{"compound": "orthorhombic Ca2SnO4 (010) on top of tetragonal NbO2 (100)", "method": "r²SCAN+rVV10", "work of separation per unit area [J/m2]": 1.92, "minimum interfacial distance [angstrom]": 1.94, "potential step due to the interface dipole [eV]": -2.11}
{"compound": "monolayer PdS2 stacked on monolayer WSSe", "method": "r²SCAN+rVV10 with HSE06 band edges", "conduction band lineup (PdS2 measured from WSSe) [eV]": -0.647}
{"compound": "CuAu(101) on LiCl(001) (rock salt structure)", "method": "r²SCAN+rVV10 with HSE06 band edges", "Schottky barrier height for electrons [eV]": 4.38}
{"compound": "orthorhombic SrBi2Ta2O9 (110) on hexagonal BeO (10-10)", "method": "r²SCAN+rVV10 with HSE06 band edges", "valence band lineup (SrBi2Ta2O9 measured from BeO) [eV]": 0.83, "conduction band lineup (SrBi2Ta2O9 measured from BeO) [eV]": -5.02}